DFT results

hydroxylated hexagonal La2O3(0001), with 10.0 OH per nm², surface O atom (bonded to 3 La, and to Hf of the adsorbate; 1.0 Å below the adsorbate-free surface's top heavy atom) beside the adsorbed product of the step O-Hf(C5H5)(NMe2)2* + H2O → O-Hf(C5H5)(NMe2)(OH)* + HNMe2 (earlier: HfCp(NMe2)3 binds at O-H and loses NMe2 as HNMe2), coverage 0.83 per nm² by HSE06 ΔSCF on r2SCAN+rVV10 geometries (remark: its lab check passed, but had no case like this; one of several forms of this termination; the surface is metastable, as it has a lower form; the substrate's O line converged slowly; the product may have lower forms; a little less sure, as it converged slowly) => core-level O 1s binding-energy shift (relative to the substrate's own line) 0.58 eV
amorphous Al2O3 on amorphous InGa3Zn2O8, O atom (bonded to 1 H at 0.97 Å, 1 Al at 1.81 Å, 1 Ga at 2.13 Å and 1 Zn at 2.22 Å; bonded to the added H; 0.3 Å into the amorphous InGa3Zn2O8 from the interface) at interstitial H (charge +1; 0.9 Å into the amorphous InGa3Zn2O8 from the interface) in a stack by r2SCAN ΔSCF on HSE06 geometries (remark: atoms' shifts narrowly missed their lab check; one small model of the interface) => core-level O 1s binding-energy shift (relative to the same atom without the defect) 2.16 eV
HfZrO4 (space group Pc), missing oxygen atom neighboring substitutional strontium on the hafnium site (V(O)–Sr(Hf)), polar orthorhombic phase, Hf and Zr in alternate (001) planes, charge -2, on the O site with 2 Hf at 2.04 to 2.13 Å and 1 Zr at 2.17 Å, atom: O with 2 Zr at 2.08 to 2.22 Å, 1 Hf at 2.12 Å and 1 Sr at 2.52 Å, 2.5 Å from the defect by PBEsol ΔSCF on r2SCAN geometries (remark: such values missed their lab check) => core-level O 1s binding-energy shift (relative to the same site in the perfect crystal) -0.76 eV, core-level O 1s binding-energy shift (relative to the mean over O's sites in the perfect crystal) -0.53 eV
HfO2/SiO2/Si0.75Ge0.25(001) (channel strained to Si), O atom (bonded to 2 Si at 1.61 to 1.64 Å with an angle of 128°; 3.8 Å from the defect's centre; 0.9 Å into the amorphous SiO2 from the Si0.75Ge0.25/SiO2 interface at the channel's upper face) at P on Si's site with added H (charge 0; 1.9 Å into the Si0.75Ge0.25 from the Si0.75Ge0.25/SiO2 interface at the channel's upper face) in a stack by HSE06 ΔSCF (remark: atoms' shifts narrowly missed their lab check; one small model of the interface; the alloy is an ordered stand-in) => core-level O 1s binding-energy shift (relative to the same atom without the defect) -0.17 eV
monoclinic HfO2(010) between TiN(001) electrodes, O atom (bonded to 3 Hf at 2.02 to 2.26 Å; 2.4 Å from the defect's centre; 4.5 Å into the monoclinic HfO2(010) from the electrode's outer plane) at an O vacancy (4.4 Å into the monoclinic HfO2(010) from the electrode's outer plane) in a stack by PBEsol ΔSCF on r2SCAN geometries (remark: atoms' shifts narrowly missed their lab check; one small model of the interface; the stack has a lower, rebuilt form; the shift's zero is unsure by a few tenths of an eV) => core-level O 1s binding-energy shift (relative to the mean line 3 to 5.5 Å from the metal in the monoclinic HfO2(010) without the defect) -0.24 eV, initial-state part of the O 1s shift (relative to the mean line 3 to 5.5 Å from the metal in the monoclinic HfO2(010) without the defect) -0.12 eV, final-state (screening) part of the O 1s shift (relative to the mean line 3 to 5.5 Å from the metal in the monoclinic HfO2(010) without the defect) -0.12 eV
amorphous phase of In-Ga-Zn-O with 3:1:2 cation stoichiometry, O atom (of a hydroxyl; neighbours In at 2.08 Å (which has 6 O), In at 2.13 Å (6 O), Zn at 2.15 Å (5 O); H at 1.005 Å; 1.01 Å from the defect) at interstitial H (charge +1; as a hydroxyl; nearest metals In at 2.5 Å, Ga at 2.5 Å, In at 2.6 Å, In at 2.7 Å and Zn at 2.8 Å) by LAK ΔSCF on r2SCAN geometries (remark: a learned potential made the glass; without the cell's charged background, about 0.2 eV higher per unit of positive charge) => core-level O 1s binding-energy shift (relative to its element's mean in the defect-free film) 1.28 eV
a-Al2O3 on a-SiO2, O atom (bonded to 3 Al at 1.83 to 1.86 Å; 2.4 Å from the defect's centre; 4.7 Å into the amorphous Al2O3 from the interface) at an O vacancy (charge 0; 3.7 Å into the amorphous Al2O3 from the interface) in a stack by r2SCAN ΔSCF on HSE06 geometries (remark: atoms' shifts narrowly missed their lab check; one small model of the interface) => core-level O 1s binding-energy shift (relative to the mean line inside the amorphous Al2O3 without the defect) -0.31 eV
clean InP(110), O atom (bonded to P and In of the surface) of reacted RuO4 (split into O3Ru (on In and P) and O (on In and P)), adsorbed at an areal density of 0.68/nm² by HSE06 ΔSCF on r2SCAN+rVV10 geometries (remark: not checked against measurements; other products may be lower) => core-level O 1s binding-energy shift (relative to O bonded to Ru in gaseous RuO4) -3.26 eV
amorphous ternary oxide containing indium and zinc in a mole ratio of 2 to 1, O atom (of a hydroxyl; neighbours Zn at 2.12 Å (which has 4 O), In at 2.13 Å (5 O), In at 2.25 Å (6 O); H at 1.023 Å; 1.02 Å from the defect) at interstitial H (charge +1; as a hydroxyl; nearest metals In at 2.6 Å, In at 2.7 Å, In at 2.7 Å, Zn at 2.8 Å and In at 2.9 Å) by LAK ΔSCF on r2SCAN geometries (remark: a learned potential made the glass; includes a lasting rearrangement of the glass; without the cell's charged background, about 0.2 eV higher per unit of positive charge) => core-level O 1s binding-energy shift (relative to its element's mean in the defect-free film) 1.50 eV
amorphous In2O3, O atom (neighbours In at 2.06 Å (which has 5 O), In at 2.17 Å (6 O), In at 2.20 Å (4 O); 2.69 Å from the defect) at an O vacancy with one H 2.8 Å away (charge -1; as H on metal; the missing O was bonded to 4 In; the metals nearest to the vacant site are In at 1.8 Å, In at 2.1 Å, In at 2.1 Å, In at 2.6 Å and In at 3.7 Å) by r2SCAN ΔSCF (remark: not checked against measurements; a learned potential made the glass; it may ionize in a larger cell; metals trap two of the electrons, and in HSE06 such forms are almost never as stable as charge +1; without the cell's charged background, about 0.2 eV higher per unit of positive charge) => core-level O 1s binding-energy shift (relative to its element's mean in the defect-free film) -0.51 eV
amorphous phase of In-Ga-Zn-O with 1:3:6 cation stoichiometry, O atom (of a hydroxyl; neighbours Zn at 2.03 Å (which has 5 O), Zn at 2.19 Å (4 O), In at 2.28 Å (6 O); H at 0.982 Å; 0.98 Å from the defect) at an O vacancy holding two H (charge +2; as one H on metal and a hydroxyl; the missing O was bonded to 2 Ga and 1 Zn; nearest metals Ga at 1.8 Å, Ga at 1.9 Å, Zn at 2.6 Å, Zn at 3.2 Å and Ga at 3.4 Å) by LAK ΔSCF on r2SCAN geometries (remark: a learned potential made the glass; without the cell's charged background, about 0.2 eV higher per unit of positive charge) => core-level O 1s binding-energy shift (relative to its element's mean in the defect-free film) 1.73 eV
AlN(0001), with OH on three in four of the top Al atoms and H2O on the rest, O atom (in a molecule with no bond to the surface; bonded to 3 H; donating 3 H bonds to O) of intact adsorbed H2O, coverage 1.00 per nm² by HSE06 ΔSCF on r2SCAN+rVV10 geometries (remark: not checked against measurements; the slab has an unscreened polarization field; the surface is metastable, as it has a lower form) => core-level O 1s binding-energy shift (relative to O bonded to 2 H in gaseous H2O) -1.72 eV
a-HfO2 on a-InGaZnO4, O atom (bonded to 3 Hf at 2.06 to 2.12 Å; 3.3 Å from the defect's centre; 1.8 Å into the amorphous HfO2 from the interface) at interstitial O (charge -2; 1.1 Å into the amorphous InGaZnO4 from the interface) in a stack by HSE06 ΔSCF (remark: atoms' shifts narrowly missed their lab check; one small model of the interface; includes a wider rearrangement of the stack; atoms move off their sites) => core-level O 1s binding-energy shift (relative to the mean line inside the amorphous HfO2 without the defect) -0.38 eV
hydroxylated (0001) surface of wurtzite ZnO with 5.6 bridging OH groups per nm², O atom (in C3H9O3Sn; bonded to C and Sn, and to Zn of the surface) of the adsorbed product of the step O-H* + Sn(OMe)4 → O-Sn(OMe)3* + MeOH, adsorbed at an areal density of 0.92/nm² by HSE06 ΔSCF on r2SCAN+rVV10 geometries (remark: not checked against measurements; the slab has an unscreened polarization field; the product may have lower forms) => core-level O 1s binding-energy shift (relative to O bonded to C and Sn in gaseous Sn(OMe)4) -2.53 eV
wurtzite BeO (space group P63mc), B on Be's site next to interstitial H, charge 0, atom: O with 3 Be at 1.57 Å, 2.4 Å from the defect by r2SCAN ΔSCF (remark: such values missed their lab check) => core-level O 1s binding-energy shift (relative to the perfect crystal) -1.41 eV, initial-state part of the O 1s shift (relative to the perfect crystal) -1.36 eV, final-state (screening) part of the O 1s shift (relative to the perfect crystal) -0.05 eV
cubic Y2O3 (space group Ia-3), native oxygen interstitial neighboring substitutional zirconium on the yttrium site (O(i)–Zr(Y)), charge -1, on the Y site with 6 O at 2.25 to 2.33 Å, atom: O with 1 Zr at 2.06 Å, 3 Y at 2.26 to 2.29 Å and 4 O at 2.51 to 2.65 Å, part of the defect by PBEsol ΔSCF on r2SCAN geometries (remark: such values missed their lab check) => core-level O 1s binding-energy shift (relative to the perfect crystal) -0.64 eV